diffusion of the interstitial C in bulk CsCl-type NiAl
functional: RPBE
remark: not checked against measurements
migration barrier: 0.41 eV

wurtzite GaN (P63mc), interstitial O, charge -2, no free-carrier scattering, 1e20 defects/cm³
functional: r²SCAN + T-matrix and Boltzmann transport
remark: this method missed its lab check on dopants that give free carriers; the defect's scattering is probably a little low
mean phonon-defect scattering rate (1 THz): 0.27 ns⁻¹
mean phonon-defect scattering rate (1.5 THz): 1.4 ns⁻¹
mean phonon-defect scattering rate (2 THz): 5.2 ns⁻¹
mean phonon-defect scattering rate (3 THz): 53 ns⁻¹
mean phonon-defect scattering rate (4 THz): 94 ns⁻¹
mean phonon-defect scattering rate (6 THz): 78 ns⁻¹

gas-phase dissociative electron attachment e⁻ + SnMe2(OH) → SnMe(OH)⁻ + CH3
functional: PBE0-D3(BJ)//ωB97X-D3(BJ)
remark: not checked against measurements
thermochemical threshold energy at 0 K: 0.64 eV

amorphous In-Ga mixed oxide with a molar In-to-Ga ratio of 2:1, Ga atom (bonded to 4 O; 2.64 Å from the defect) at an O vacancy holding two H (charge 0; as two H on metals; the missing O was bonded to 3 In and 1 Ga; nearest metals Ga at 1.9 Å, In at 2.2 Å, In at 2.3 Å, In at 2.5 Å and In at 3.4 Å)
functional: LAK on r²SCAN geometries
remark: such values missed their lab check; a learned potential made the glass; the sign means little, as η is near 1
quadrupole coupling C_Q of ⁷¹Ga: 17.6 MHz

Si-I, Zn_Si-As_Si associate, charge +1, spin 1, about C3v symmetry, nucleus: Si with 4 Si at 2.36 to 2.37 Å, 5.94 Å from the atom with the most spin, mean of 6 alike
functional: DD-PBE0 on HSE06 geometries
remark: the ground state is unsure; probably depends on the cell's size; the isotropic part lacks core polarization
isotropic ²⁹Si hyperfine coupling a: -3.22 MHz
axial ²⁹Si hyperfine coupling b (A∥ = a + 2b): -2.09 MHz

the aqueous cleavage of the Al-N bond of [Al(OH)3-NH2]⁻ (a cluster model of AlN in an alkali) by H2O2 (keeping its O-O bond), 3 further explicit waters, etchant at 1 mol/L, a path on which the metal first binds the new group
functional: PBE0-D3(BJ)/SMD//B3LYP-D4
remark: this method missed its lab check; the change with temperature is unreliable; the metal has fewer neighbors than in many solids, so may react far more easily than its film; the metal may hold too few waters; ωB97M-V's barriers on metals are below measured ones
log10 of the Eyring rate per bond in s⁻¹ (80 °C, 1 mol/L of etchant): 7.1

gaseous SiHMe(OEt)⁺, singlet, cation of: ethoxohydrido(methyl)silicon
functional: ωB97X-D3(BJ)
zero-point energy: 3.181 eV

hexagonal Ti (P6₃/mmc, #194), (01-19) facet, miscut from (0001), without reconstruction
functional: DFT-PBEsol
remark: not checked against measurements
surface energy: 2.2 J/m2
measured: Ti (Im-3m): mean surface energy 1.7 J/m² (high temperature, near melting point)